Q: What does scalar-relativistic r2SCAN give for a pair of neutral H and Co atoms in vacuum (lowest electronic state found, classical scattering by the repulsive part of the potential, H striking Co at rest, by laboratory energy) (remark: not checked against measurements)?
A: The nuclear stopping cross section per target atom at a projectile energy of 102 eV is 2.45 eV Å², the nuclear stopping cross section per target atom at a projectile energy of 305 eV is 3.48 eV Å², the nuclear stopping cross section per target atom at a projectile energy of 1017 eV is 4.11 eV Å² and the nuclear stopping cross section per target atom at a projectile energy of 3051 eV is 3.61 eV Å².

Task: estimate the scalar-relativistic r2SCAN result for a pair of neutral Tc and Bi atoms in vacuum (lowest electronic state found, classical scattering by the repulsive part of the potential, Tc striking Bi at rest, by laboratory energy) (remark: not checked against measurements).
Answer: nuclear stopping cross section per target atom at a projectile energy of 147 eV 373 eV Å², nuclear stopping cross section per target atom at a projectile energy of 441 eV 719 eV Å², nuclear stopping cross section per target atom at a projectile energy of 1468 eV 1360 eV Å² and nuclear stopping cross section per target atom at a projectile energy of 4405 eV 2290 eV Å²

Q: What does scalar-relativistic r2SCAN give for a pair of neutral As and Tc atoms in vacuum (lowest electronic state found, classical scattering by the repulsive part of the potential, As striking Tc at rest, by laboratory energy) (remark: not checked against measurements)?
A: The nuclear stopping cross section per target atom at a projectile energy of 177 eV is 384 eV Å², the nuclear stopping cross section per target atom at a projectile energy of 530 eV is 730 eV Å², the nuclear stopping cross section per target atom at a projectile energy of 1765 eV is 1310 eV Å² and the nuclear stopping cross section per target atom at a projectile energy of 5296 eV is 2110 eV Å².

Task: estimate the scalar-relativistic r2SCAN result for a pair of neutral I and Ba atoms in vacuum (lowest electronic state found, classical scattering by the repulsive part of the potential, I striking Ba at rest, by laboratory energy) (remark: not checked against measurements).
Answer: nuclear stopping cross section per target atom at a projectile energy of 192 eV 651 eV Å², nuclear stopping cross section per target atom at a projectile energy of 577 eV 1180 eV Å², nuclear stopping cross section per target atom at a projectile energy of 1924 eV 2110 eV Å² and nuclear stopping cross section per target atom at a projectile energy of 5772 eV 3320 eV Å²

Q: What does scalar-relativistic r2SCAN give for a pair of neutral Sr and Pd atoms in vacuum (lowest electronic state found, classical scattering by the repulsive part of the potential, Pd striking Sr at rest, by laboratory energy) (remark: not checked against measurements)?
A: The nuclear stopping cross section per target atom at a projectile energy of 221 eV is 506 eV Å², the nuclear stopping cross section per target atom at a projectile energy of 664 eV is 997 eV Å², the nuclear stopping cross section per target atom at a projectile energy of 2215 eV is 1910 eV Å² and the nuclear stopping cross section per target atom at a projectile energy of 6644 eV is 3010 eV Å².

Q: What does scalar-relativistic r2SCAN give for a pair of neutral Fe and Te atoms in vacuum (lowest electronic state found, classical scattering by the repulsive part of the potential, Fe striking Te at rest, by laboratory energy) (remark: not checked against measurements)?
A: The nuclear stopping cross section per target atom at a projectile energy of 144 eV is 271 eV Å², the nuclear stopping cross section per target atom at a projectile energy of 431 eV is 512 eV Å², the nuclear stopping cross section per target atom at a projectile energy of 1438 eV is 910 eV Å² and the nuclear stopping cross section per target atom at a projectile energy of 4313 eV is 1450 eV Å².

Task: estimate the scalar-relativistic r2SCAN result for a pair of neutral B and Cr atoms in vacuum (lowest electronic state found, classical scattering by the repulsive part of the potential, Cr striking B at rest, by laboratory energy) (remark: not checked against measurements).
Answer: nuclear stopping cross section per target atom at a projectile energy of 581 eV 294 eV Å², nuclear stopping cross section per target atom at a projectile energy of 1743 eV 498 eV Å², nuclear stopping cross section per target atom at a projectile energy of 5810 eV 705 eV Å² and nuclear stopping cross section per target atom at a projectile energy of 17430 eV 839 eV Å²

Q: What does scalar-relativistic r2SCAN give for a pair of neutral N and Cs atoms in vacuum (lowest electronic state found, classical scattering by the repulsive part of the potential, N striking Cs at rest, by laboratory energy) (remark: not checked against measurements)?
A: The nuclear stopping cross section per target atom at a projectile energy of 111 eV is 59.6 eV Å², the nuclear stopping cross section per target atom at a projectile energy of 332 eV is 105 eV Å², the nuclear stopping cross section per target atom at a projectile energy of 1105 eV is 167 eV Å² and the nuclear stopping cross section per target atom at a projectile energy of 3316 eV is 223 eV Å².